Calculated properties

compound	method	d(C_ads–Ir_surf), shortest [Å]	length of the longest C-C bond within the adsorbed species [Å]
cyclo[CCCH2CH2CCHCH2CH2](ads) on Ir(100)	rev-vdW-DF2	2.04	1.56